Computed values

TaLuS<sub>4</sub> [C2/c, no. 15], +1% [001] uniaxial strain by r²SCAN -> minimum optical phonon frequency ω<sub>min</sub> at the Γ point (imaginary modes negative) 69.93 cm⁻¹
Zn<sub>2</sub>Rh<sub>3</sub>Sb [P-3m1, no. 164], +2% [11-20] uniaxial strain by DFT-LDA -> theoretical E<sub>gap</sub> 0.0 eV
MgSe<sub>2</sub> [Pnnm, no. 58] by PET-OMAD-S (machine-learned potential) -> G<sub>H</sub> 20.17 GPa, Hill-averaged Young's modulus 53.46 GPa, Poisson's ratio from the Hill-averaged bulk and shear moduli 0.325, aggregate compressional wave velocity V<sub>P</sub> 4.186 km s⁻¹, transverse elastic wave velocity in the polycrystal 2.130 km s⁻¹, Debye temperature Θ<sub>D</sub> from the average sound velocity 251.0 K
SnSbAsO<sub>6</sub> [P312, no. 149] by GGA-PBEsol -> hole eff. mass (directional harmonic avg.) 0.566 m₀, G<sub>H</sub> 47.15 GPa, Hill-averaged Young's modulus 124.0 GPa, c<sub>11</sub> 243.9 GPa, c<sub>12</sub> 121.5 GPa
BeCd2Te3 [P3m1], on the lattice of BeZn2Te3 by GW (G0W0@HSE06) -> theoretical E<sub>g</sub>^dir 2.902 eV
RuMoNb<sub>2</sub> [Fm-3m, no. 225] by r²SCAN -> cell parameter a 6.376 Å, mass per unit volume 9.809 g/cc, average nearest-neighbor distance 2.761 Å
MgCa<sub>3</sub>O<sub>4</sub> [Cmmm, no. 65], +1.6% [001] uniaxial strain, lateral dimensions fixed by DFT-LDA -> theoretical E<sub>g</sub>^dir 3.809 eV
CaThI4Br2 [C2] by rVV10 -> volume per atom 41 Å^3/atom
O1-NiO<sub>2</sub>, +0.8% [1-100] uniaxial strain by rVV10 (remark: doubtful: it relaxed to a cell whose proportions differ from the given one's by over 8%; without LO-TO splitting) -> ω<sub>max</sub>(Γ) 610 cm⁻¹
La2AuAg3 [Pmm2], at 2 GPa by DFT-LDA -> theoretical E<sub>gap</sub> 0.0 eV
RbAcSe2 [P63/mmc] by r²SCAN+D4 -> volume per atom 36 Å^3/atom
MgTi [Cmme] by EAM (force field) (remark: doubtful: it relaxed to a cell whose proportions differ from the given one's by over 8%) -> volume per atom 20 Å^3/atom